amorphous In-Ga oxide (In:Ga = 3:1), O atom (bonded to 3 In; 1.54 Å from the defect) at interstitial H (charge -1; as a hydroxyl; nearest metals Ga at 2.3 Å, In at 2.7 Å, In at 2.8 Å, In at 2.9 Å and In at 3.1 Å)
functional: r2SCAN
remark: not checked against measurements; a learned potential made the glass; metals trap two of the electrons, and in HSE06 such forms are almost never as stable as charge +1; includes a lasting rearrangement of the glass; without the cell's charged background, about 0.2 eV higher per unit of positive charge; with the core hole its sign may differ
initial-state O 1s binding energy relative to the average for oxygen in the defect-free film: -0.06 eV
change in the atom's initial-state O 1s binding energy on introducing the defect: 0.12 eV

amorphous Ga-Zn oxide (Ga:Zn = 1:5), O atom (bonded to 4 Zn; 3.37 Å from the defect) at an O vacancy (charge +2; the missing O was bonded to 4 Zn; nearest metals Zn at 2.3 Å, Zn at 2.4 Å, Zn at 2.6 Å, Zn at 3.3 Å and Zn at 3.4 Å)
functional: r2SCAN
remark: not checked against measurements; a learned potential made the glass; without the cell's charged background, about 0.2 eV higher per unit of positive charge; with the core hole its sign may differ
initial-state O 1s binding energy relative to the average for oxygen in the defect-free film: 0.70 eV
change in the atom's initial-state O 1s binding energy on introducing the defect: 0.41 eV

amorphous In-Zn-O with In:Zn = 1:3, O atom (bonded to 4 Zn; 3.95 Å from the defect) at interstitial H (charge -1; as H on metal; nearest metals Zn at 1.6 Å, Zn at 1.7 Å, Zn at 2.0 Å, Zn at 2.6 Å and Zn at 3.4 Å)
functional: r2SCAN
remark: not checked against measurements; a learned potential made the glass; usually not the lowest form at this charge; without the cell's charged background, about 0.2 eV higher per unit of positive charge; with the core hole its sign may differ
initial-state O 1s binding energy relative to the average for oxygen in the defect-free film: 0.24 eV
change in the atom's initial-state O 1s binding energy on introducing the defect: -0.12 eV

amorphous multicomponent oxide with In, Ga and Zn cations in a mole ratio of 1:4:1, O atom (bonded to 1 In, 2 Ga and 1 Zn; 3.22 Å from the defect) at interstitial H (charge +1; as a hydroxyl; nearest metals Ga at 2.4 Å, In at 2.7 Å, Ga at 3.0 Å, Zn at 3.1 Å and Ga at 3.4 Å)
functional: r2SCAN
remark: not checked against measurements; a learned potential made the glass; without the cell's charged background, about 0.2 eV higher per unit of positive charge; with the core hole its sign may differ
initial-state O 1s binding energy relative to the average for oxygen in the defect-free film: 0.25 eV
change in the atom's initial-state O 1s binding energy on introducing the defect: 0.15 eV